Calculations on Cs₃AsTe₃(101) surface (space group P2₁/c, #14) with r2SCAN+rVV10 yield a surface energy of 0.26 J/m2. With r2SCAN, we obtain for the (211) surface of CaTa2O6 (space group Pbcn) a surface energy of 1.10 J/m2. With r2SCAN+rVV10, we obtain for BiSb₂Te₃(0001) surface (space group P3̄m1, #164) a surface energy of 0.16 J/m2. Calculations on bismuth indate(201) surface (space group Pnma, #62) with r2SCAN (remark: may be polar) yield a surface energy of 0.91 J/m2. With r2SCAN, we obtain for AlGe₂As(001) surface (space group I4̄2d, #122) (remark: may be polar) a surface energy of 0.74 J/m2. Calculations on a (011̄1)-oriented surface of Sc-Zr-Tc compound Sc₃ZrTc₈ (space group P3m1, #156) with r2SCAN yield a surface energy of 2.49 J/m2. With r2SCAN+rVV10, we obtain for the (110) surface of Cs3BiTe3 (space group Pnma) a surface energy of 0.24 J/m2. Calculations on Ag₂AsS₃(010) surface (space group Cm, #8) with r2SCAN yield a surface energy of 0.18 J/m2. Calculations on the (210) surface of TlBiSe2 (space group P4/mmm) with r2SCAN+rVV10 (remark: perhaps lowered by a distortion) yield a surface energy of 0.27 J/m2. With r2SCAN, we obtain for Cr₃SiB₄(110) surface (space group Pmmm, #47) a surface energy of 2.04 J/m2. With PBEsol, we obtain for a (111)-oriented surface of Hf-Nb-Sn compound HfNb₂Sn (space group P4₂/mmc, #131) a surface energy of 1.92 J/m2. With r2SCAN, we obtain for a (103)-oriented surface of rhenium ruthenium aluminum germanide (ReRu₂Al₃Ge₂) (space group P4mm, #99) a surface energy of 2.15 J/m2.